DFT results

Compound  Symmetry  Theory  Mean longitudinal polar phonon [meV]
AlBiO₄  Cmmm, orthorhombic  r2SCAN  71
Zn₂Cd₃TeSe₄  Imm2, orthorhombic  r2SCAN+rVV10 and r2SCAN  26